DFT results

We ran PBEsol ΔSCF on r2SCAN+rVV10 geometries on a C atom (in CHNO; bonded to O and N, and to O of the surface) of reacted HNCO (turned into CH2NO2 (with OH from the slab, on Si)) on OH-terminated α-cristobalite SiO2(101) bearing 4.9 single Si–OH groups per square nanometer (θ = 0.61 nm⁻²) (remark: not checked against measurements; other products may be lower) and found that its C 1s CLS vs. gaseous HNCO (C site bonded to O and N) is -0.35 eV.